DFT results

Within harmonic transition-state theory on r²SCAN+rVV10//rev-vdW-DF2, dissociation of adsorbed SiF2N(CH3)2 into adsorbed N(CH3)2 and SiF2 on the (110) surface of tetragonal MoSi2, Mo/Si-terminated (remark: the same calculation in rev-vdW-DF2 missed its lab check on barriers) is found to have a log10 k_fwd (s⁻¹) at 200 °C of 1.7, a log10 k_fwd (s⁻¹) at 300 °C of 3.7, a log10 k_fwd (s⁻¹) at 400 °C of 5.2 and a log10 k_b (s⁻¹ per site, unit coverages) at 300 °C of 8.4.
(CH3)2NNH2* → CH3N(CH2)NH2* + H* on EtCp-precovered Rh(111) (1.9 EtCp/nm²) (supercell area of 1.57 nm²) was studied in harmonic transition-state theory on rev-vdW-DF2 (remark: this method missed its lab check on clean surfaces' barriers; may be too fast, as any rise to the separated fragments isn't counted), where its log10 k_fwd (s⁻¹) at 200 °C equals 6.4, its log10 k_fwd (s⁻¹) at 300 °C equals 7.6 and its log10 k_fwd (s⁻¹) at 400 °C equals 8.4.
Within harmonic transition-state theory on RPBE//rev-vdW-DF2, the dissociation of adsorbed H2O to adsorbed OH and H on Ru(0001) with 2.5 preadsorbed acetylacetonate ligands per nm² (1.59 nm² cell, acac: acetylacetonate) is found to have a log10 k_fwd (s⁻¹) at 200 °C of 4.5, a log10 k_fwd (s⁻¹) at 300 °C of 6.1, a log10 k_fwd (s⁻¹) at 400 °C of 7.2 and a log10 k_b (s⁻¹ per site, unit coverages) at 300 °C of 1.7.
Within harmonic transition-state theory on RPBE//rev-vdW-DF2, the reaction Ir(EtCp)(chd)* + H* → Ir(chd)* + EtCpH* on Ir(100) (EtCpH: 1-ethylcyclopentadiene, chd: 1,3-cyclohexadiene) (remark: an adsorbed state has a lower form, perhaps behind a barrier; only an estimate, as no saddle converged) is found to have a log10 k_fwd (s⁻¹ per site, unit coverages) at 200 °C of 7.2, a log10 k_fwd (s⁻¹ per site, unit coverages) at 300 °C of 8.0 and a log10 k_fwd (s⁻¹ per site, unit coverages) at 400 °C of 8.5.
the reaction Mo((CH3)3CN)2(N(CH3)2)2* → Mo(CH3C(CH2)(CH3)N)((CH3)3CN)(N(CH3)2)2* + H* on Mo(321) precovered with 3.0 N(CH3)2 per nm² (1.67 nm² cell) was studied in harmonic transition-state theory on rev-vdW-DF2 (remark: this method missed its lab check on clean surfaces' barriers; the program warned about an electronic state; an adsorbed state may be short-lived; may be too fast, as any rise to the separated fragments isn't counted), where its log10 k_fwd (s⁻¹) at 200 °C equals 1.8, its log10 k_fwd (s⁻¹) at 300 °C equals 2.5 and its log10 k_fwd (s⁻¹) at 400 °C equals 3.0.
Within harmonic transition-state theory on optB88-vdW//rev-vdW-DF2, the dissociation of adsorbed CH3C(CH)(CH2)NH2 into adsorbed CH3C(C)(CH2)NH2 and H on Pt(111) (remark: the same calculation in rev-vdW-DF2 missed its lab check on barriers) is found to have a log10 k_fwd (s⁻¹) at 200 °C of 5.7, a log10 k_fwd (s⁻¹) at 300 °C of 7.1, a log10 k_fwd (s⁻¹) at 400 °C of 8.1 and a log10 k_b (s⁻¹ per site, unit coverages) at 300 °C of 6.7.
Within harmonic transition-state theory on rev-vdW-DF2, the reaction Al(N(CH3)2)Cl2* → Al(N(CH3)2)Cl* + Cl* on Al-terminated NiAl(100) (remark: this method missed its lab check on barriers) is found to have a log10 k_fwd (s⁻¹) at 200 °C of 10.3, a log10 k_fwd (s⁻¹) at 300 °C of 10.7, a log10 k_fwd (s⁻¹) at 400 °C of 11.1, a log10 k_b (s⁻¹ per site, unit coverages) at 300 °C of 9.1 and a log10 of the reaction probability per gas-surface collision at 300 °C of 0.0.
Al(CH3)2Cl* → Al(CH3)2* + Cl* on Al/Co-terminated CoAl(110) with 6.6 Cl/nm² preadsorbed (supercell area of 0.91 nm²) was studied in harmonic transition-state theory on r²SCAN+rVV10//rev-vdW-DF2 (remark: the same calculation in rev-vdW-DF2 missed its lab check on clean surfaces' barriers; the energy of spin polarization is rev-vdW-DF2's; an adsorbed state may be short-lived; the program warned about an electronic state; the layer rearranges into a higher form than its reference, and a lower one may exist; no saddle, and the path may rise further; the slab's lower magnetic state isn't used; may be too fast, as any rise to the separated fragments isn't counted), where its log10 k_fwd (s⁻¹) at 200 °C equals 6.5, its log10 k_fwd (s⁻¹) at 300 °C equals 7.6 and its log10 k_fwd (s⁻¹) at 400 °C equals 8.3.
Within harmonic transition-state theory on rev-vdW-DF2, the dissociation of Al(CH3)2Cl* into Al(CH3)Cl* and CH3* on the Al/Sc-terminated Al3Sc(111) surface precovered with 10.3 Sc atoms per nm² (supercell area of 1.16 nm²) (remark: this method missed its lab check on clean surfaces' barriers; the surface itself rearranges; the program warned about an electronic state; an adsorbed state may be short-lived; it may split as it lands; the barrier may be too high, as the path starts above the reactants' lowest state; may be too fast, as any rise to the separated fragments isn't counted) is found to have a log10 k_fwd (s⁻¹) at 200 °C of 6.4, a log10 k_fwd (s⁻¹) at 300 °C of 7.6 and a log10 k_fwd (s⁻¹) at 400 °C of 8.5.
the dissociation of Al(N(CH3)2)2F* into Al(N(CH3)2)2* and F* on Al/Ru-terminated RuAl(110) was studied in harmonic transition-state theory on r²SCAN+rVV10//rev-vdW-DF2 (remark: the same calculation in rev-vdW-DF2 missed its lab check on barriers; the slab's lower magnetic state isn't used), where its log10 k_fwd (s⁻¹) at 200 °C equals -1.3, its log10 k_fwd (s⁻¹) at 300 °C equals 1.5, its log10 k_fwd (s⁻¹) at 400 °C equals 3.5, its log10 k_b (s⁻¹ per site, unit coverages) at 300 °C equals 11.1 and its log10 of the reaction probability per gas-surface collision at 300 °C equals 0.0.
Within harmonic transition-state theory on r²SCAN+rVV10//rev-vdW-DF2, AlH2(CH3)* → AlH(CH3)* + H* on Al/Cu-terminated η2-CuAl(001) (axes b < c < a) (remark: the same calculation in rev-vdW-DF2 missed its lab check on barriers) is found to have a log10 k_fwd (s⁻¹) at 200 °C of 5.9, a log10 k_fwd (s⁻¹) at 300 °C of 7.2, a log10 k_fwd (s⁻¹) at 400 °C of 8.2, a log10 k_b (s⁻¹ per site, unit coverages) at 300 °C of 9.5 and a log10 of the reaction probability per gas-surface collision at 300 °C of 0.0.
CH3CH2CH* → CH3CH2C* + H* over the clean Al-terminated D023-ZrAl3(110) surface was studied in harmonic transition-state theory on RPBE//rev-vdW-DF2, where its log10 k_fwd (s⁻¹) at 200 °C equals 0.4, its log10 k_fwd (s⁻¹) at 300 °C equals 2.7, its log10 k_fwd (s⁻¹) at 400 °C equals 4.2 and its log10 k_b (s⁻¹ per site, unit coverages) at 300 °C equals 7.5.
Within harmonic transition-state theory on optB88-vdW//rev-vdW-DF2, the reaction SiH2I2* → SiH2I* + I* on Si-terminated tetragonal WSi2(112) precovered with 4.8 CH3 per nm² (1.24 nm² cell) (remark: the same calculation in rev-vdW-DF2 missed its lab check on clean surfaces' barriers; the barrier may be too high, as the path starts above the reactants' lowest state; the surface itself rearranges; the layer rearranges into a higher form than its reference, and a lower one may exist) is found to have a log10 k_fwd (s⁻¹) at 200 °C of -0.6, a log10 k_fwd (s⁻¹) at 300 °C of 1.6, a log10 k_fwd (s⁻¹) at 400 °C of 3.2 and a log10 of the probability of reaction per impinging gas molecule at 300 °C, provided the layer does not block it of -11.6.
the reaction HfNF3* + H* → HfNF2* + HF* on the Hf/N-terminated HfN(100) surface was studied in harmonic transition-state theory on rev-vdW-DF2 (remark: this method missed its lab check on barriers; a much lower path may exist; the saddle is mainly another motion than the bond's breaking; a reactant or product has no intact minimum), where its log10 k_fwd (s⁻¹ per site, unit coverages) at 200 °C equals -22.1, its log10 k_fwd (s⁻¹ per site, unit coverages) at 300 °C equals -15.7 and its log10 k_fwd (s⁻¹ per site, unit coverages) at 400 °C equals -11.2.
the splitting of surface-bound SiCl3N(C(CH3)(NCH3))(CH3) into surface-bound SiCl2N(C(CH3)(NCH3))(CH3) and one chlorine adatom on the CoSi2(110) face terminated by both cobalt and silicon was studied in harmonic transition-state theory on optB88-vdW//rev-vdW-DF2 (remark: the same calculation in rev-vdW-DF2 missed its lab check on barriers; a lower, chelated state may have been missed; the saddle is mainly another motion than the bond's breaking), where its log10 k_fwd (s⁻¹) at 200 °C equals 6.6, its log10 k_fwd (s⁻¹) at 300 °C equals 7.5 and its log10 k_fwd (s⁻¹) at 400 °C equals 8.1.
Within harmonic transition-state theory on RPBE//rev-vdW-DF2, the reaction SiFI3* → SiI3* + F* on Si-terminated ZrSi2(021) (axes c < a < b) (remark: the path may rise further; only an estimate, as no saddle converged; further bonds break past the saddle; the reactant is unbound in this method, so this means little) is found to have a log10 k_fwd (s⁻¹) at 200 °C of 11.5, a log10 k_fwd (s⁻¹) at 300 °C of 11.6 and a log10 k_fwd (s⁻¹) at 400 °C of 11.7.
the transfer of CH3C(O)CHC(CH2)O from adsorbed Ni(CH3C(O)CHC(CH2)O) onto the Al-terminated Ni2Al3(10-11) surface leaving Ni as an adatom was studied in harmonic transition-state theory on rev-vdW-DF2 (remark: this method missed its lab check on barriers; the saddle is mainly another motion than the bond's breaking), where its log10 k_fwd (s⁻¹) at 200 °C equals 4.9, its log10 k_fwd (s⁻¹) at 300 °C equals 6.5, its log10 k_fwd (s⁻¹) at 400 °C equals 7.7 and its log10 k_b (s⁻¹ per site, unit coverages) at 300 °C equals 0.6.
Within harmonic transition-state theory on optB88-vdW//rev-vdW-DF2, cleavage of SiH3N(CH3)2* into SiH2N(CH3)2* and H* on NiSi(111) with Ni/Si termination and 1.9 preadsorbed Cp per nm² (supercell area of 1.54 nm²) (remark: the same calculation in rev-vdW-DF2 missed its lab check on clean surfaces' barriers; an adsorbed state may be short-lived; the saddle has no imaginary mode on a rigid slab; the saddle is mainly another motion than the bond's breaking; may be too fast, as any rise to the separated fragments isn't counted) is found to have a log10 k_fwd (s⁻¹) at 200 °C of 11.0, a log10 k_fwd (s⁻¹) at 300 °C of 11.3 and a log10 k_fwd (s⁻¹) at 400 °C of 11.4.
Within harmonic transition-state theory on r²SCAN+rVV10//rev-vdW-DF2, the reaction TiCpCl3* + H* → TiCpCl2* + HCl* on Si-terminated C54-TiSi2(111) precovered with 13.9 H per nm² (supercell area of 1.36 nm²) (remark: the same calculation in rev-vdW-DF2 missed its lab check on clean surfaces' barriers; the surface itself rearranges; may include a further rebuilding of the surface; may be too fast, as any rise to the separated fragments isn't counted) is found to have a log10 k_fwd (s⁻¹ per site, unit coverages) at 200 °C of -3.3, a log10 k_fwd (s⁻¹ per site, unit coverages) at 300 °C of -0.4 and a log10 k_fwd (s⁻¹ per site, unit coverages) at 400 °C of 1.6.
Within harmonic transition-state theory on optB88-vdW//rev-vdW-DF2, the reaction Hf(CH3O)(MeCp)2(CH2)* → Hf(CH3O)(MeCp)2* + CH2* on Si-terminated HfSi(210) (axes b < c < a) (remark: the same calculation in rev-vdW-DF2 missed its lab check on barriers) is found to have a log10 k_fwd (s⁻¹) at 200 °C of 1.3, a log10 k_fwd (s⁻¹) at 300 °C of 3.4, a log10 k_fwd (s⁻¹) at 400 °C of 4.9 and a log10 k_b (s⁻¹ per site, unit coverages) at 300 °C of 2.3.